DFT results

cubic BaRaCaSeO6 in F-43m, no. 216 was studied in vdW-DF2, where its electron effective mass m* equals 0.46 m_0.
Within PBEsol, monoclinic LiSe2 in P2_1/c, no. 14 is found to have a volume of 22.7 Å3/atom.
Within r2SCAN, PdPtGe in P63mc is found to have a volume of 16.0 Å3/atom.
trigonal Sn3Sb2 in P-3m1, no. 164 was studied in PET-MAD-S 1.6 (machine-learned potential), where its formation enthalpy equals 0.20 eV per atom.
Within PET-OMat-S (machine-learned potential), MoAl2Cu in Pmmm is found to have a formation enthalpy of -0.12 eV per atom.
tetragonal TiCuAl2 in I-4m2, no. 119 was studied in HSE06, where its vt (polycrystal) equals 3.519 km s⁻¹ and its θD^el equals 474.9 K.
Within PET-OMat-S (machine-learned potential), tetragonal HfNbCu in P4/nmm, no. 129 is found to have a bulk elastic modulus of 133 GPa.
trigonal Ca2Au2PSb in P3m1, no. 156 (external pressure of 1 GPa) was studied in r2SCAN, where its dilatation ΔV/V equals -1.788 %.